Calculated properties

At the r2SCAN level, La$_2$Si$_2$As$_2$P$_3$H [P2$_1$, monoclinic] shows a net moment of 0.0 μB per atom.
At the HSE06 level, BaMg$_4$SnSb$_2$ [R$\bar{3}$m, rhombohedral] shows a net moment of 0.0 μB per atom.
According to r²SCANh, Pb$_2$TeF$_2$ [I4/mmm, tetragonal] has a net moment of 0.0 μB per atom.
At the r²SCAN+rVV10 level, thallium bismuth diselenide [P$\bar{3}$m1, trigonal] shows a net moment of 0.0 μB per atom.
According to r2SCAN, Zr8O15 [P1] has a net moment of 0.0 μB per atom.
According to r2SCAN, Rb$_3$AgAu$_3$ [Cmcm, orthorhombic] has a net moment of 0.0 μB per atom.
At the r2SCAN level, Nd$_3$Ni$_2$B$_2$N$_3$ [I4/mmm, tetragonal] (remark: 4f moments left out) shows a net moment of 0.0 μB per atom.
At the r2SCAN level, bixbyite indium sesquioxide shows a net moment of 0.0 μB per atom.
At the r2SCAN level, TiIr3O8 [Immm] shows a net moment of 0.0 μB per atom.
At the r2SCAN level, Ni$_8$AlGe$_3$ [Pm, monoclinic] shows a net moment of 0.0 μB per atom.
According to r2SCAN, Sr6Mg23Bi [Fm-3m] has a net moment of 0.0 μB per atom.
At the r²SCAN+rVV10 level, BaHgGeSe$_4$ [Ama2, orthorhombic] shows a net moment of 0.0 μB per atom.
According to r²SCAN+U, NaPb$_2$Zn$_2$V$_3$O$_{12}$ [I4$_1$/acd, tetragonal] has a net moment of 0.0 μB per atom.
According to r2SCAN, magnesium germanium nitride [I$\bar{4}$2d, tetragonal] has a net moment of 0.0 μB per atom.
At the r²SCANh level, half-Heusler LaAuPb shows a net moment of 0.0 μB per atom.
At the HSE06 level, Li$_2$AgPO$_4$ [Pmn2$_1$, orthorhombic] shows a net moment of 0.0 μB per atom.